* Rb$_{2}$PtI$_{2}$Cl$_{4}$ (I4/mmm, no. 139): r2SCAN+rVV10 energy offset between the first and second valence bands 0.00 eV
* (BBrCl$_{2}$)(BBr$_{3}$) (Pm, no. 6): r2SCAN+SOC bandgap (r2SCAN, SOC included) 4.03 eV
* LaNiSb$_{2}$ (P4/nmm, no. 129): DFT (r2SCAN) ⟨q$_{Bader}$⟩(La) 1.52 e, ⟨q$_{Bader}$⟩(Ni) -0.32 e, ⟨q$_{Bader}$⟩(Sb) -0.60 e
* Ca$_{2}$La$_{4}$Sb$_{3}$N$_{2}$ (I4/mmm, no. 139): r2SCAN+rVV10 (remark: metallic, and in good metals electrons carry most of the heat) Pugh's ratio B/G 1.93, v$_{l}$ 4.36 km/s, S-wave velocity V$_{S}$ 2.41 km/s, average sound speed v$_{avg}$ 2.69 km/s, Debye temperature (Θ$_{D}$) 262 K, κ$_{ph}$,min 0.55 W/m-K
* LaRhPO (P4/nmm, no. 129): DFT (r2SCAN) ⟨q$_{Bader}$⟩(La) 2.01 e, ⟨q$_{Bader}$⟩(Rh) -0.21 e, ⟨q$_{Bader}$⟩(P) -0.45 e, ⟨q$_{Bader}$⟩(O) -1.34 e
* Ra$_{2}$NpS$_{6}$ (P4$_{2}$/nmc, no. 137): r2SCAN+rVV10 d$_{NN}$(S–S) 2.07 Å, distance between the nearest neptunium and sulfur atoms 2.78 Å, distance between the nearest radium and sulfur atoms 3.29 Å
* Gd$_{3}$Y$_{5}$O$_{12}$ (P1, no. 1): DFT (r2SCAN) 24 component of the elastic stiffness tensor in Voigt notation 0.1 GPa, 25 component of the elastic stiffness tensor in Voigt notation 0.2 GPa, 26 component of the elastic stiffness tensor in Voigt notation -8.9 GPa, 34 component of the elastic stiffness tensor in Voigt notation 0.4 GPa, 35 component of the elastic stiffness tensor in Voigt notation 0.4 GPa, 36 component of the elastic stiffness tensor in Voigt notation 8.8 GPa
* Cs$_{3}$Ce$_{2}$AgSe$_{6}$ (C2/m, no. 12): r2SCAN+rVV10 distance to the convex hull 77 meV/atom, cohesive energy (E$_{coh}$) 4.06 eV per atom, ρ 5.38 g/cm^3
* Sr$_{7}$In$_{3}$O$_{2}$ (Cmmm, no. 65): DFT (r2SCAN) magnetic moment 0.02 μ_B/atom
* NiRhTaO$_{6}$ (P4$_{2}$nm, no. 102): r2SCAN+U band gap pressure coefficient -13.1 meV/GPa, computed change in band gap per unit volumetric strain 2.65 eV, computed volume deformation potential of the minimum direct band gap 2.36 eV, logarithmic volume derivative of the magnetic moment 0.76, bulk modulus 203 GPa
* KRhUSe3 (Cmcm): r2SCAN+rVV10 magnitude of m$_{s}$(Rh) with SOC 0.27 Bohr magnetons, magnitude of m$_{s}$(U) with SOC 1.42 Bohr magnetons
* CaVMoO$_{6}$ (Cc, no. 9): r2SCAN+U shear modulus G 49.2 GPa, E 128 GPa, Poisson's ratio 0.30, ρ 4.17 g/cm^3, bulk modulus 97.2 GPa, universal anisotropy index A^U 0.94
* C$_{8}$H$_{18}$N$_{4}$O$_{5}$ (C2, no. 5): r2SCAN+rVV10 shifted to the HSE06 gap optical absorption edge at 1 μm⁻¹ (direct transitions only) 5.35 eV, computed absorption edge offset above E$_{g}$ 0.15 eV, optical absorption edge at 10 μm⁻¹ (direct transitions only) 5.56 eV, direct-transition absorption coefficient α(589 nm) 0.00 per μm, theoretical maximum power conversion efficiency of a 0.5 μm thick solar cell from direct absorption 0.0 %
* RbLi₂Au₂Sb₂ (R-3m): r2SCAN+rVV10 Im ε$_{inter}$ at ħω = 3 eV 6.6, Im ε$_{inter}$ at ħω = 5 eV 5.7
* AcScPuO$_{6}$ (P$\bar{3}$1c, no. 163): hybrid DFT (HSE06) computed direct gap E$_{g}$^dir 2.68 eV
* Cu$_{2}$ZnSiSeS$_{3}$ (Cm, no. 8): DFT (r2SCAN) average QTAIM atomic volume of Cu 13.8 Å³, average QTAIM atomic volume of Zn 13.4 Å³, average QTAIM atomic volume of Si 6.8 Å³, average QTAIM atomic volume of Se 27.8 Å³, average QTAIM atomic volume of S 24.5 Å³